Calculations on a tin-on-antimony substitution in Sr₄SbTe₃ [Pm3̄m] (1 in 4) with AM05 (remark: doubtful: it includes the strain energy of another functional's geometry) yield a substitution energy of 1.0 eV. With r²SCAN+SOC, we obtain for a lutetium-on-yttrium substitution (8-fold site) in Y₅Ge₃O [P6₃/mcm] (1 in 20) (remark: doubtful: it includes the strain energy of another functional's geometry) a substitution energy of 0.0 eV. Calculations on an arsenic-on-tellurium substitution (site 1 of 3) in WMoSTe₃ [Cm] (1 in 12) with HSE06 hybrid DFT (remark: doubtful: it includes the strain energy of another functional's geometry) yield a substitution energy of 0.9 eV. Calculations on a bromine-on-tellurium substitution (site 3 of 3) in Ag₃VTe₄ [Pmn2₁] (1 in 16) with DFT (PBEsol) yield a substitution energy of -0.9 eV.